First-principles data

bare molybdenum(110), reaction ZnEt2 → C4H9Zn* + H* (by C-H scission; ZnEt2 = diethylzinc), 1.12 nm² cell, gas at 10 Pa; transition-state theory on rev-vdW-DF2//r2SCAN+rVV10 (remark: this method missed its lab check on sticking probabilities; other bonds change too; with estimated vibrations); log10 of the reverse rate constant in s⁻¹ at 250 °C 0.1
a-Al$_2$O$_3$ with a surface OH coverage of 7.2 per nm², reaction O-H* + MoCl5 → O-MoCl4* + HCl at a full inhibitor layer of acetylacetone (enol) (bound by Hacac + OH* → C5H7O2* + H2O; 3.6 per nm²), 1.11 nm² cell, gas at 10 Pa; transition-state theory on HSE06-D3(BJ)//r2SCAN+rVV10 (remark: not checked against measurements; a surface atom is drawn up, over an unknown barrier; an unconfirmed saddle; one patch of a glass that a learned potential made; the slab has a lower form; with estimated vibrations); log10 of the reverse rate constant in s⁻¹ at 400 °C 0.2; base-10 logarithm of the reactive sticking coefficient, 400 °C -15.0
bare ruthenium(0001), reaction Si(nPr)Cl3 → SiC3H7Cl* + Cl* + Cl* (in which further bonds part too; Si(nPr)Cl3 = trichloro(propyl)silane), 1.01 nm² cell, gas at 10 Pa; transition-state theory on optB88-vdW//r2SCAN+rVV10 (remark: r2SCAN+rVV10 missed its lab check on sticking probabilities; other bonds change too); log10 of the reverse rate constant in s⁻¹ at 250 °C -16.1
pristine TiN(100), reaction MoO2Cl2 → MoO2Cl2* (between the inhibitors) at a full inhibitor layer of pivalic acid (bound by tBuCOOH → C5H9O2* + ½ H2; 3.9 per nm²), less one molecule per cell,, 1.78 nm² cell, gas at 10 Pa; transition-state theory on optB88-vdW//r2SCAN+rVV10 (remark: not checked against measurements; from a constrained structure, not a true saddle; the top may be a constrained point on the way into the layer; with estimated vibrations); log10 of the reverse rate constant in s⁻¹ at 400 °C -4.3; base-10 logarithm of the reactive sticking coefficient, 400 °C -4.0